DFT results

Task: estimate the MACE-MPA-0 (machine-learned potential) result for Ga substituting for Cd in CdZn2O3 [P3m1] (1 in 4).
Answer: substitutional energy -1.98 eV